## aluminum-doped Hf0.5Zr0.5O2, monoclinic P21/c polymorph, 6.25% cation-site substitution, 1.56% of O sites vacant as compensation, epitaxially strained to the (001) plane of the polar phase at -1% biaxial strain, in its own lowest-energy orientation, single Hf15Zr15Al2O63 SQS
DFT-LDA results
remark: not checked against measurements
mean static relative permittivity at constant strain: 18.1
static permittivity normal to the film at fixed strain, with its long axis along the film's normal and its twofold axis in the film's plane: 15.7
mean electronic dielectric constant: 5.06
minimum principal static dielectric constant (clamped, constant strain): 15.2
intermediate principal value of the clamped static dielectric tensor: 19.4
largest eigenvalue of the static dielectric tensor at fixed strain: 19.9

## polar orthorhombic (Pca21) Hf0.5Zr0.5O2 with Ce on 6.25% of the cation sites, (111) film at -3% biaxial strain, one quasi-random Hf15Zr15Ce2O64 cell
GGA-PBEsol results
remark: not checked against measurements
mean static relative permittivity at constant strain: 24.7
εzz^S (static, z along the film normal): 26.6
mean electronic dielectric constant: 5.51
static relative permittivity εr along the long axis a at constant strain: 21.0
static dielectric constant along b at fixed strain: 25.9
κ along the polar axis c (static, fixed strain): 27.2

## perovskite-structured SrTiO3, (001) film at +2% biaxial strain, space group Ima2, pseudocubic axes a ≤ b, single domain at 0 K and fixed strain
DFT-LDA results
remark: the same calculation in r2SCAN+rVV10 missed its lab check; the cell is polar, so this may be a frozen ferroelectric's response; omits the quantum motion that keeps real SrTiO3 non-polar
mean static relative permittivity: 85.4
through-thickness static relative permittivity: 90.0
εs along a: 82.8
static κ along the b axis: 83.5
εc(0): 90.0

## barium-doped Hf0.5Zr0.5O2, monoclinic P21/c polymorph, 3.12% cation-site substitution, 1.56% of O sites vacant as compensation, epitaxially strained to the (111) plane of the polar phase at +1% biaxial strain, in its own lowest-energy orientation, single Zr16Hf15BaO63 SQS
DFT-LDA results
remark: not checked against measurements
mean static relative permittivity at constant strain: 19.8
out-of-plane static dielectric constant (constant strain, long axis ~55° and twofold axis ~55° from the film normal, normal inside the obtuse angle): 21.1
mean electronic dielectric constant: 5.32
minimum principal static dielectric constant (clamped, constant strain): 17.5
intermediate principal value of the clamped static dielectric tensor: 20.3
largest eigenvalue of the static dielectric tensor at fixed strain: 21.5

## polar orthorhombic (Pca21) ZrO2 with N on 3.12% of the anion sites and F on 3.12% of the anion sites, stress-free, Zr32O60N2F2 cell
DFT-LDA results
mean static relative permittivity at constant strain: 24.0
static relative permittivity εr along the long axis a at constant strain: 21.1
static dielectric constant along b at fixed strain: 25.4
κ along the polar axis c (static, fixed strain): 25.5

## monoclinic (P21/c) ZrO2 with Zn on 3.12% of the cation sites and W on 3.12% of the cation sites, stress-free, one quasi-random Zr30ZnWO64 cell
r2SCAN+rVV10 results
mean static relative permittivity at constant strain: 20.6
minimum principal static dielectric constant (clamped, constant strain): 16.8
intermediate principal value of the clamped static dielectric tensor: 21.7
largest eigenvalue of the static dielectric tensor at fixed strain: 23.3

## P21/c ZrO2 with 3.12% of the cations replaced by Gd and 3.12% by Nb, zero external stress, random alloy modelled by one Zr30GdNbO64 SQS
r2SCAN+rVV10 results
mean static relative permittivity at constant strain: 20.3
minimum principal static dielectric constant (clamped, constant strain): 16.4
intermediate principal value of the clamped static dielectric tensor: 21.4
largest eigenvalue of the static dielectric tensor at fixed strain: 23.1

## tetragonal (P42/nmc) Hf0.5Zr0.5O2 with Ce on 3.12% of the cation sites, stress-free, one quasi-random Zr16Hf15CeO64 cell
r2SCAN meta-GGA results
remark: the same calculation in r2SCAN+rVV10 missed its lab check; functionals disagree widely
mean static relative permittivity at constant strain: 76.9
minimum principal static dielectric constant (clamped, constant strain): 18.2
intermediate principal value of the clamped static dielectric tensor: 101.3
largest eigenvalue of the static dielectric tensor at fixed strain: 111.1

## rutile TiO2 with 2 Ga for Ti and 2 interstitial H in 8 formula units, lowest arrangement found, stress-free, space group P1, the ideal rutile cell's axes a ≤ b, single domain at 0 K and fixed strain
GGA-PBEsol results
remark: the same calculation in r2SCAN+rVV10 missed its lab check; undoped rutile TiO2 comes out much too soft
mean static relative permittivity: 68.4
εs along a: 50.4
static κ along the b axis: 54.0
εc(0): 101

## tetragonal (P42/nmc) phase of Hf0.5Zr0.5O2 doped with Mg on 3.12% of cation sites, with 1.56% of the O sites vacant for charge compensation, epitaxially strained to the (111) plane of the polar phase at +1% biaxial strain, in its own lowest-energy orientation, single Zr16Hf15MgO63 SQS
r2SCAN meta-GGA results
remark: the same calculation in r2SCAN+rVV10 missed its lab check; the tetragonal cell is distorted, and is tetragonal only on average
mean static relative permittivity at constant strain: 36.5
out-of-plane static permittivity at fixed strain, fourfold axis about 55° from the film normal: 33.6
minimum principal static dielectric constant (clamped, constant strain): 19.9
intermediate principal value of the clamped static dielectric tensor: 41.7
largest eigenvalue of the static dielectric tensor at fixed strain: 48.0

## anatase TiO2 co-doped with 1 Sc and 1 Sb on Ti sites per 8 formula units, single-domain Cm phase, lowest-energy configuration sampled, clamped at its stress-free lattice, 0 K, parent anatase axes ordered a ≤ b
GGA-PBEsol results
remark: the same calculation in r2SCAN+rVV10 missed its lab check; a very soft mode makes the permittivity uncertain along one axis; functionals disagree over twofold along one direction; the cell is polar, so this may be a frozen ferroelectric's response
mean static relative permittivity: 257
εs along a: 670
static κ along the b axis: 78.8
εc(0): 22.3

## monoclinic (P21/c) Hf0.5Zr0.5O2 with La on 6.25% and Ge on 3.12% of cation sites and compensating vacancies on 1.56% of O sites, zero external stress, random alloy modelled by one Zr15Hf14La2GeO63 SQS
r2SCAN+rVV10 results
mean static relative permittivity at constant strain: 19.7
minimum principal static dielectric constant (clamped, constant strain): 16.5
intermediate principal value of the clamped static dielectric tensor: 20.6
largest eigenvalue of the static dielectric tensor at fixed strain: 21.9

## polar orthorhombic (Pca21) Hf0.5Zr0.5O2 with Gd on 12.5% of the cation sites and compensating vacancies on 3.12% of the O sites, (111) film, biaxial strain ε = -2%, one quasi-random cation arrangement in a Hf14Zr14Gd4O62 cell
DFT-LDA results
remark: not checked against measurements
mean static relative permittivity at constant strain: 23.1
εzz^S (static, z along the film normal): 24.0
mean electronic dielectric constant: 5.19
static relative permittivity εr along the long axis a at constant strain: 20.1
static dielectric constant along b at fixed strain: 23.6
κ along the polar axis c (static, fixed strain): 25.6

## Ruddlesden-Popper Sr2TiO4 supercell (4 f.u.) in which Pb replaces 1 of the Sr atoms, stress-free, space group Cm, the ideal Ruddlesden-Popper cell's axes a ≤ b, single domain at 0 K and fixed strain
r2SCAN+rVV10 with PBEsol's Born charges and ε∞ results
remark: this method missed its lab check; the cell is polar, so this may be a frozen ferroelectric's response
mean static relative permittivity: 58.1
εs along a: 84.0
static κ along the b axis: 67.7
εc(0): 22.6

## monoclinic (P21/c) ZrO2 with Ga on 6.25% of the cation sites and V on 6.25% of the cation sites, stress-free, one quasi-random Zr28Ga2V2O64 cell
GGA-PBEsol results
mean static relative permittivity at constant strain: 23.2
minimum principal static dielectric constant (clamped, constant strain): 17.6
intermediate principal value of the clamped static dielectric tensor: 25.4
largest eigenvalue of the static dielectric tensor at fixed strain: 26.5

## polar orthorhombic (Pca21) Hf0.5Zr0.5O2, (111) film at +2% biaxial strain, one quasi-random Hf16Zr16O64 cell
GGA-PBEsol results
remark: not checked against measurements
mean static relative permittivity at constant strain: 26.9
εzz^S (static, z along the film normal): 25.2
mean electronic dielectric constant: 5.32
static relative permittivity εr along the long axis a at constant strain: 22.6
static dielectric constant along b at fixed strain: 29.8
κ along the polar axis c (static, fixed strain): 28.1